Simulation summary

| formula | case | method | remark | result |
|---|---|---|---|---|
| Sc-substituted wurtzite AlN (16.7% cation-site substitution) | (0001) film, -3% biaxial strain, one Al<sub>40</sub>Sc<sub>8</sub>N<sub>48</sub> SQS, single-domain | PBEsol | not checked against measurements | piezoelectric constant d33,f of a clamped film (along its normal) 3.63 pm/V |
| wurtzite GaN with In on 8.33% of the cation sites | (0001) film at -1% biaxial strain, one quasi-random Ga44In4N48 cell, single domain | LDA | the same calculation in r2SCAN+rVV10 missed its lab check | piezoelectric constant d33,f of a clamped film (along its normal) 1.83 pm/V |
| (Ca, Hf)-codoped w-AlN with Ca on 8.33% and Hf on 8.33% of cation sites | (0001) film, 0% biaxial strain, one Al<sub>40</sub>Ca<sub>4</sub>Hf<sub>4</sub>N<sub>48</sub> SQS, single-domain | r2SCAN+rVV10 | this method missed its lab check | piezoelectric constant d33,f of a clamped film (along its normal) 5.96 pm/V |
| Lu-substituted wurtzite AlN (16.7% cation-site substitution) | (0001) film, +2% biaxial strain, one Al<sub>40</sub>Lu<sub>8</sub>N<sub>48</sub> SQS, single-domain | r2SCAN+rVV10 | this method missed its lab check | piezoelectric constant d33,f of a clamped film (along its normal) 9.37 pm/V |
| Ba-doped polar orthorhombic HfO<sub>2</sub> (Pca2₁) with Ba on 3.12% of cation sites and charge-compensating vacancies on 1.56% of O sites | Hf<sub>31</sub>BaO<sub>63</sub> SQS (one configuration), (111) film, in-plane strain -1% biaxial, single domain, long axis labelled 1, polarization axis labelled 3 with its sense taken from the fluorite parent | r2SCAN | not checked against measurements | piezoelectric constant d33,f of a clamped film (along its normal) -3.01 pm/V |
| ZrO<sub>2</sub> (Pca2₁) | (111) layer strained biaxially by -2%, no domain walls, long axis as 1 and polarization direction as 3, fluorite taken as the nonpolar reference | LDA | not checked against measurements | piezoelectric constant d33,f of a clamped film (along its normal) -3.14 pm/V |
| Sc-doped polar orthorhombic HfO<sub>2</sub> (Pca2₁) with Sc on 12.5% of cation sites and charge-compensating vacancies on 3.12% of O sites | Hf<sub>28</sub>Sc<sub>4</sub>O<sub>62</sub> SQS (one configuration), (111) film, in-plane strain +2% biaxial, single domain, long axis labelled 1, polarization axis labelled 3 with its sense taken from the fluorite parent | r2SCAN+rVV10 | not checked against measurements | piezoelectric constant d33,f of a clamped film (along its normal) 0.47 pm/V |
| ZnO in the wurtzite structure | (0001) film, -1% biaxial strain, single-domain | PBEsol | not checked against measurements; may be wrong, to judge by measurements | piezoelectric constant d33,f of a clamped film (along its normal) 4.79 pm/V |
| wurtzite AlN with Zn on 8.33% of the cation sites and Hf on 8.33% of the cation sites | (0001) film at -3% biaxial strain, one quasi-random Al40Zn4Hf4N48 cell, single domain | LDA | the same calculation in r2SCAN+rVV10 missed its lab check | piezoelectric constant d33,f of a clamped film (along its normal) 3.51 pm/V |
| Sc-substituted wurtzite AlN (25% cation-site substitution) | (0001) film, -3% biaxial strain, one Al<sub>36</sub>Sc<sub>12</sub>N<sub>48</sub> SQS, single-domain | PBEsol | not checked against measurements | piezoelectric constant d33,f of a clamped film (along its normal) 4.68 pm/V |
| (Ca, Zr)-codoped w-AlN with Ca on 16.7% and Zr on 16.7% of cation sites | (0001) film, -3% biaxial strain, one Al<sub>32</sub>Ca<sub>8</sub>Zr<sub>8</sub>N<sub>48</sub> SQS, single-domain | LDA | the same calculation in r2SCAN+rVV10 missed its lab check | piezoelectric constant d33,f of a clamped film (along its normal) 4.54 pm/V |
| Si-doped polar orthorhombic ZrO<sub>2</sub> (Pca2₁) with Si on 6.25% of cation sites | unstressed, one Zr<sub>30</sub>Si<sub>2</sub>O<sub>64</sub> special quasi-random structure, single-domain, long axis labelled 1, positive 3 along the polarization relative to the fluorite parent phase | r2SCAN | not checked against measurements; the polar phase is strongly distorted | piezoelectric constant d33,f of a clamped film (along c) -4.85 pm/V |
| polar orthorhombic (Pca21) ZrO2 with Gd on 6.25% of the cation sites and compensating vacancies on 1.56% of the O sites | (111) film at +2% biaxial strain, one quasi-random Zr30Gd2O63 cell, single domain, axis 1 the long one and 3 along the polarization as counted from fluorite | LDA | not checked against measurements; functionals disagree widely | piezoelectric constant d33,f of a clamped film (along its normal) 7.03 pm/V |
| Zn-doped polar orthorhombic ZrO<sub>2</sub> (Pca2₁) with Zn on 3.12% of cation sites and charge-compensating vacancies on 1.56% of O sites | Zr<sub>31</sub>ZnO<sub>63</sub> SQS (one configuration), (001) film, in-plane strain 0% biaxial, single domain, long axis labelled 1, polarization axis labelled 3 with its sense taken from the fluorite parent | LDA | not checked against measurements | piezoelectric constant d33,f of a clamped film (along its normal) -4.53 pm/V |
| polar orthorhombic HfO<sub>2</sub> (space group Pca2_1) with 12.5% of the cations replaced by La and 12.5% by Ta | unstressed, one Hf<sub>24</sub>La<sub>4</sub>Ta<sub>4</sub>O<sub>64</sub> special quasi-random structure, single-domain, long axis labelled 1, positive 3 along the polarization relative to the fluorite parent phase | r2SCAN+rVV10 | not checked against measurements; the polar phase is strongly distorted | piezoelectric constant d33,f of a clamped film (along c) -10.67 pm/V |
| Sc-substituted wurtzite GaN (16.7% cation-site substitution) | (0001) film, +1% biaxial strain, one Ga<sub>40</sub>Sc<sub>8</sub>N<sub>48</sub> SQS, single-domain | r2SCAN | the same calculation in r2SCAN+rVV10 missed its lab check | piezoelectric constant d33,f of a clamped film (along its normal) 4.72 pm/V |
| Sc-doped polar orthorhombic ZrO<sub>2</sub> (Pca2₁) with Sc on 6.25% of cation sites and charge-compensating vacancies on 1.56% of O sites | Zr<sub>30</sub>Sc<sub>2</sub>O<sub>63</sub> SQS (one configuration), (001) film, in-plane strain -2% biaxial, single domain, long axis labelled 1, polarization axis labelled 3 with its sense taken from the fluorite parent | LDA | not checked against measurements; functionals disagree widely | piezoelectric constant d33,f of a clamped film (along its normal) -2.28 pm/V |
| Sc-doped polar orthorhombic Hf<sub>0.5</sub>Zr<sub>0.5</sub>O<sub>2</sub> (Pca2₁) with Sc on 12.5% of cation sites and charge-compensating vacancies on 3.12% of O sites | Hf<sub>14</sub>Zr<sub>14</sub>Sc<sub>4</sub>O<sub>62</sub> SQS (one configuration), (001) film, in-plane strain +2% biaxial, single domain, long axis labelled 1, polarization axis labelled 3 with its sense taken from the fluorite parent | r2SCAN | not checked against measurements; the polar phase is strongly distorted | piezoelectric constant d33,f of a clamped film (along its normal) -4.81 pm/V |
| Y-doped polar orthorhombic Hf<sub>0.5</sub>Zr<sub>0.5</sub>O<sub>2</sub> (Pca2₁) with Y on 6.25% of cation sites and charge-compensating vacancies on 1.56% of O sites | Hf<sub>15</sub>Zr<sub>15</sub>Y<sub>2</sub>O<sub>63</sub> SQS (one configuration), (111) film, in-plane strain +2% biaxial, single domain, long axis labelled 1, polarization axis labelled 3 with its sense taken from the fluorite parent | PBEsol | not checked against measurements | piezoelectric constant d33,f of a clamped film (along its normal) 0.64 pm/V |
| La-doped polar orthorhombic HfO<sub>2</sub> (Pca2₁) with La on 6.25% of cation sites and charge-compensating vacancies on 1.56% of O sites | Hf<sub>30</sub>La<sub>2</sub>O<sub>63</sub> SQS (one configuration), (111) film, in-plane strain -2% biaxial, single domain, long axis labelled 1, polarization axis labelled 3 with its sense taken from the fluorite parent | PBEsol | not checked against measurements | piezoelectric constant d33,f of a clamped film (along its normal) -7.05 pm/V |
| Ti-doped polar orthorhombic HfO<sub>2</sub> (Pca2₁) with Ti on 6.25% of cation sites | Hf<sub>30</sub>Ti<sub>2</sub>O<sub>64</sub> SQS (one configuration), (111) film, in-plane strain +2% biaxial, single domain, long axis labelled 1, polarization axis labelled 3 with its sense taken from the fluorite parent | PBEsol | not checked against measurements | piezoelectric constant d33,f of a clamped film (along its normal) -0.95 pm/V |
| B-substituted wurtzite AlN (16.7% cation-site substitution) | (0001) film, +2% biaxial strain, one Al<sub>40</sub>B<sub>8</sub>N<sub>48</sub> SQS, single-domain | PBEsol | the same calculation in r2SCAN+rVV10 missed its lab check | piezoelectric constant d33,f of a clamped film (along its normal) 6.00 pm/V |
| In-substituted wurtzite AlN (8.33% cation-site substitution) | (0001) film, 0% biaxial strain, one Al<sub>44</sub>In<sub>4</sub>N<sub>48</sub> SQS, single-domain | r2SCAN+rVV10 | this method missed its lab check | piezoelectric constant d33,f of a clamped film (along its normal) 3.88 pm/V |
| polar orthorhombic (Pca21) ZrO2 with Gd on 12.5% of the cation sites and compensating vacancies on 3.12% of the O sites | (111) film at 0% biaxial strain, one quasi-random Zr28Gd4O62 cell, single domain, axis 1 the long one and 3 along the polarization as counted from fluorite | PBEsol | not checked against measurements; a more distorted form of the stress-free polar phase is lower; functionals disagree widely | piezoelectric constant d33,f of a clamped film (along its normal) -0.30 pm/V |